{"formula": "CdCoFeF6", "sg": "P42nm", "xc": "r2SCAN+U", "Vzz(Fe) [×10²¹ V/m²]": 18.3, "electric field gradient asymmetry η at the iron nucleus": 0.25}